Calculated properties

| Compound | System | Method | Remark | Energy (enthalpy) difference with respect to the AbA BcB configuration [meV per unit cell] | Interlayer distance between facing atomic planes [Å] |
|---|---|---|---|---|---|
| a bilayer of WSSe (S-W-Se from the bottom) on WSSe (Se-W-S from the bottom) in AbA AbA stacking | under a vertical pressure of 8 GPa, sites lettered from the bottom, anions in capitals | optB86b-vdW | not checked against measurements; sensitive to the choice of valence shells | 334.25 | 3.111 |